{"formula": "AgTiTe2", "sg": "P-3m1", "xc": "optB86b-vdW", "calculated band gap [eV]": 0.00}
{"formula": "Cs2LiAuI6", "sg": "I4/mmm", "xc": "r²SCAN", "energy of formation [eV/atom]": -1.02}